First-principles data

Formula & Case & Method & Remark & Log10 of the defect's diffusivity in cm²/s (charge +2, at 100 °C) & Log10 of the defect's diffusivity in cm²/s (charge +2, at 200 °C) & Log10 of the defect's diffusivity in cm²/s (charge +2, at 300 °C) & Log10 of the defect's diffusivity in cm²/s (charge +2, at 400 °C) \\
\hline
an O vacancy in amorphous Ga-Zn oxide (Ga:Zn = 1:5) & 150-atom sample no. 6 & HSE06 + transition-state theory with r²SCAN prefactors & a learned potential made the glass; not checked against measurements; corrected for the glass's own relaxation & -18.7 & -15.1 & -12.7 & -11.1 \\